Calculated properties

Ti₅Fe₃ intermetallic (space group Cmmm, orthorhombic) by MACE-MPA-0 (machine-learned potential) → E_f -0.22 eV/atom